First-principles data

Task: estimate the r²SCAN+rVV10 result for the band of the Si-O stretch of OH bonded to Si (mixed with the bend of OH bonded to Si; motion of the slab's own bonds; 6 modes per cell) at the reacting site before the step O-H* + Mo(NMe2)4 → O-Mo(NMe2)3* + HNMe2 on α-cristobalite SiO2(101) with 4.9 single silanols per nm² (1.6 nm² cell).
Answer: mean length of the stretching bonds 1.630 Å, Cartesian force constant between the bond's two atoms (along the bond) 26.3 eV/Å² and share of the named motion in the band 54 %

Task: estimate the rev-vdW-DF2 result for the band of the Si-H stretch of SiH bonded to Ge and two Si (one mode per cell) at the reacting site after the step SiH2* → SiH* + H* (bridging neighbouring atoms of two dimers in one row (Ge and Ge)) on Si(001)-2×1 without spectator adsorbates (A_cell = 2.4 nm²) (remark: the product may have lower forms).
Answer: mean length of the stretching bonds 1.506 Å

Task: estimate the r²SCAN+rVV10 result for the band of the Si-O stretch of OH bonded to Si (3 modes per cell) at the reacting site after the step O-H* + Hf(NMe2)4 → O-Hf(NMe2)3* + HNMe2 on β-Si₃N₄(0001) functionalized with OH at 6.0/nm² and NH at 6.0/nm² (A_cell = 1.5 nm²) (remark: the product may have lower forms).
Answer: mean length of the stretching bonds 1.636 Å and Cartesian force constant between the bond's two atoms (along the bond) 25.3 eV/Å²